HSE06 hybrid DFT run on SrClI in P4/nmm finished: calculated E_gap = 4.97 eV
HSEsol run on MnAsSe4 in P-1 finished: calculated E_gap = 0.00 eV
DFT-LDA run on HfTi3Zn4 in I4/mmm finished: calculated E_gap = 0.00 eV
PBE0-1/3 run on Mg2NiO3 in Immm finished: calculated E_gap = 7.24 eV
rVV10 run on PdSiS3 in C2/m finished: calculated E_gap = 1.04 eV
HSE12s run on WRuIr2 in I-4m2, on the lattice of WRuNi2 finished: calculated E_gap = 0.00 eV
GFN1-xTB (tight binding) run on Ge-III finished: calculated E_gap = 0.52 eV
LDA (VWN) run on Au2NiIn in I-4m2, on the lattice of Au2AgIn finished: calculated E_gap = 0.00 eV
HSE06 hybrid DFT run on TiZr in Pmma finished: calculated E_gap = 0.00 eV
GGA-PBEsol run on SrAu2AgAl2 in C2/m finished: calculated E_gap = 0.00 eV
HSE06 hybrid DFT run on LiSc2NbO6 in R3, +4.5% biaxial strain in the (0001) plane finished: calculated E_gap = 5.22 eV
HSE06 hybrid DFT run on Ti2SSeTe2 in P3m1, -1.2% biaxial strain in the (0001) plane finished: calculated E_gap = 0.00 eV
GW (G0W0 from HSE06) run on Ga3AlP2Sb2 in Cmm2, +3% uniaxial strain along [001] finished: calculated E_gap = 1.03 eV
HSE06 hybrid DFT run on In3SnGe2Sb3 in R3 finished: calculated E_gap = 0.00 eV
r2SCAN meta-GGA run on PbZn3SSe3 in P3m1, on the lattice of CdZn3SSe3 finished: calculated E_gap = 1.19 eV
DFT-LDA run on Mg2Sn4Te2SSe3 in Cm finished: calculated E_gap = 0.00 eV
HSE06 hybrid DFT run on Ge2C in I41/amd finished: calculated E_gap = 0.00 eV
GGA-PBEsol run on ErPtBi in F-43m, -2% biaxial strain in the (001) plane finished: calculated E_gap = 0.00 eV
r2SCAN+D3(BJ) run on Al4PAs3 in P-4m2 finished: calculated E_gap = 1.69 eV
AM05 run on VRuO4 in Cmmm finished: calculated E_gap = 0.00 eV
DD-RSH-CAM+SOC run on Cs3RbTe2 in P-4m2, +1.5% biaxial strain in the (001) plane, other dimensions held finished: calculated E_gap = 3.42 eV
HISS run on SiS2 in Pna21, +0.75% biaxial strain in the (001) plane finished: calculated E_gap = 4.75 eV
GGA-PBEsol run on Cs2BaCd2Se4 in C2/m, +3.6% uniaxial strain along [100] finished: calculated E_gap = 1.44 eV
HSE06 hybrid DFT run on ZrZnPb2 in P4/mmm, at 1.5 GPa finished: calculated E_gap = 0.00 eV